Calculated properties

| Compound | Case | Functional | Remark | Result |
|---|---|---|---|---|
| amorphous SiO2 with 4.1 OH per nm² | reaction PhCOOH → C7H5O2* + H* (by O-H scission, opening one of the surface's Si-O bonds; PhCOOH = benzoic acid), 1.45 nm² cell, gas at 10 Pa | transition-state theory on ωB97M-V//r2SCAN+rVV10 | r2SCAN+rVV10 missed its lab check on sticking probabilities; one patch of a glass that a learned potential made; the product can fall back, so it assumes a further step that takes 1 s; the slab has a lower form; with estimated vibrations | log10(net TOF / s⁻¹) at 150 °C, without competing reactions -9.3; log10(net TOF / s⁻¹) at 250 °C, without competing reactions -9.4; log10(net TOF / s⁻¹) at 350 °C, without competing reactions -10.0; log10(net TOF / s⁻¹) at 450 °C, without competing reactions -10.5 |
| a-Al₂O₃ with an OH site density of 7.2 sites/nm² | reaction C2H5O* + H* → EtOH at a full inhibitor layer of ethanol (bound by EtOH + OH* → C2H5O* + H2O; 5.4 per nm²), 1.11 nm² surface unit cell | transition-state theory on optB88-vdW//r2SCAN+rVV10 | r2SCAN+rVV10 missed its lab check on layers' densities and losses; one patch of a glass that a learned potential made; the loss may only thin the layer; the slab has a lower form | log10(net TOF / s⁻¹) at 150 °C, without competing reactions 7.6; log10(net TOF / s⁻¹) at 250 °C, without competing reactions 9.3; log10(net TOF / s⁻¹) at 350 °C, without competing reactions 10.5; log10(net TOF / s⁻¹) at 450 °C, without competing reactions 11.1 |
| amorphous Si3N4 with 4.3 NH2 and 4.3 NH per nm², carrying the product of Ru(dmbd)(CO)3 → Ru(dmbd)(CO)2* + CO | reaction Ru(dmbd)(CO)2* + H2 → Ru(dmbd)(CO)2(H2) (which leaves the surface), 1.16 nm² periodic slab, gas held at 10 Pa | transition-state theory on HSE06-D3(BJ)//r2SCAN+rVV10 | not checked against measurements; its edge-sharing tetrahedra may be unusually reactive; one patch of a glass that a learned potential made; the slab has a lower form | log10(net TOF / s⁻¹) at 150 °C, without competing reactions -7.6; log10(net TOF / s⁻¹) at 250 °C, without competing reactions -5.2; log10(net TOF / s⁻¹) at 350 °C, without competing reactions -3.5; log10(net TOF / s⁻¹) at 450 °C, without competing reactions -2.3 |
| clean (100) surface of TiN | reaction EtSH → SEt* + H* (by S-H scission, on the surface's metal atoms; EtSH = ethanethiol), 1.16 nm² periodic slab, gas held at 10 Pa | transition-state theory on r2SCAN+rVV10 | this method missed its lab check on sticking probabilities; a structure isn't fully relaxed; assumes that the H is carried off | log10(net TOF / s⁻¹) at 150 °C, without competing reactions 4.1; log10(net TOF / s⁻¹) at 250 °C, without competing reactions 3.5; log10(net TOF / s⁻¹) at 350 °C, without competing reactions 3.1; log10(net TOF / s⁻¹) at 450 °C, without competing reactions 2.9 |
| bare W(110) | reaction MoO2Cl2 → MoO2Cl* + Cl* at a full inhibitor layer of acetylacetone (enol) (bound by Hacac → C5H7O2* + ½ H2; 2.7 per nm²), 1.48 nm² cell, gas at 10 Pa | transition-state theory on r2SCAN+rVV10 | not checked against measurements; from a constrained structure, not a true saddle; the top may be a constrained point on the way into the layer; with estimated vibrations | log10(net TOF / s⁻¹) at 250 °C, without competing reactions -2.2; log10(net TOF / s⁻¹) at 400 °C, without competing reactions -1.8; log10(net TOF / s⁻¹) at 550 °C, without competing reactions -1.5 |
| clean (0001) facet of Ru | reaction Ru(cymene)(chd) → Ru(cymene)* + chd* (Ru(cymene)(chd) = (1,3-cyclohexadiene)(p-cymene)ruthenium) at a full inhibitor layer of (dimethylamino)trimethylsilane (bound by SiMe3(NMe2) → SiC5H14N* + ½ H2; 1.9 per nm²), less one molecule per cell,, 1.57 nm² periodic slab, gas held at 10 Pa | transition-state theory on r2SCAN+rVV10 | not checked against measurements; a spectator ligand has slipped on or left its metal; an unconfirmed saddle; the product can fall back, so it assumes a further step that takes 1 s; with estimated vibrations | log10(net TOF / s⁻¹) at 150 °C, without competing reactions -6.3; log10(net TOF / s⁻¹) at 250 °C, without competing reactions -4.2; log10(net TOF / s⁻¹) at 350 °C, without competing reactions -3.4 |
| amorphous HfO2 with 6.7 OH per nm² | reaction O-H* + MoO2Cl2 → O-MoOCl2(OH)*, 1.19 nm² cell, gas at 10 Pa | transition-state theory on rev-vdW-DF2//r2SCAN+rVV10 | this method missed its lab check on sticking probabilities; a higher saddle may lie on the way; one patch of a glass that a learned potential made; the product can fall back, so it assumes a further step that takes 1 s; with estimated vibrations | log10(net TOF / s⁻¹) at 150 °C, without competing reactions -2.2; log10(net TOF / s⁻¹) at 250 °C, without competing reactions -2.4; log10(net TOF / s⁻¹) at 350 °C, without competing reactions -4.1; log10(net TOF / s⁻¹) at 450 °C, without competing reactions -5.5 |
| clean (111) facet of Cu | reaction RuCp2 → Ru(C5H5)* + C5H5* (RuCp2 = bis(cyclopentadienyl)ruthenium), 0.88 nm² periodic slab, gas held at 10 Pa | transition-state theory on optB88-vdW//r2SCAN+rVV10 | r2SCAN+rVV10 missed its lab check on sticking probabilities; the saddle may be that of another motion; with estimated vibrations | log10(net TOF / s⁻¹) at 150 °C, without competing reactions -22.5; log10(net TOF / s⁻¹) at 250 °C, without competing reactions -18.1; log10(net TOF / s⁻¹) at 350 °C, without competing reactions -15.1; log10(net TOF / s⁻¹) at 450 °C, without competing reactions -12.9 |